| Crystal | Space group | Functional | Remark | Alloy formation enthalpy from the F-43m parent compounds GdNi4In and GdPd4In [meV per atom] |
|---|---|---|---|---|
| GdNi2Pd2In | Imm2 | SevenNet-0 (machine-learned potential) | doubtful: the cell and its end members may not have kept one structure | 7.540 |